Simulation summary

[r2SCAN] LaRhSn (space group No. 12): reflectivity at 450 nm = 43 %, reflectivity at 550 nm = 46 %, reflectivity at 633 nm = 48 %, reflectivity at 650 nm = 48 %
[r2SCAN] Sc6RhIn5 (space group No. 65): reflectivity at 450 nm = 48 %, reflectivity at 550 nm = 49 %, reflectivity at 633 nm = 52 %, reflectivity at 650 nm = 52 %
[r2SCAN] Ca6RhAg2 (space group No. 189): reflectivity at 450 nm = 55 %, reflectivity at 550 nm = 61 %, reflectivity at 633 nm = 63 %, reflectivity at 650 nm = 63 %
[r2SCAN] Mg3RhIr2In3 (space group No. 189): reflectivity at 450 nm = 50 %, reflectivity at 550 nm = 54 %, reflectivity at 633 nm = 53 %, reflectivity at 650 nm = 53 %
[r2SCAN] RhTeS2 (space group No. 166): reflectivity at 450 nm = 46 %, reflectivity at 550 nm = 44 %, reflectivity at 633 nm = 52 %, reflectivity at 650 nm = 52 %
[r2SCAN] YRhSn2 (space group No. 63): reflectivity at 450 nm = 44 %, reflectivity at 550 nm = 46 %, reflectivity at 633 nm = 51 %, reflectivity at 650 nm = 52 %
[r2SCAN] TaW6Mo (space group No. 123): reflectivity at 450 nm = 53 %, reflectivity at 550 nm = 55 %, reflectivity at 633 nm = 58 %, reflectivity at 650 nm = 58 %
[r2SCAN] Ca3Ag2Ge3 (space group Cmcm): reflectivity at 450 nm = 51 %, reflectivity at 550 nm = 46 %, reflectivity at 633 nm = 46 %, reflectivity at 650 nm = 45 %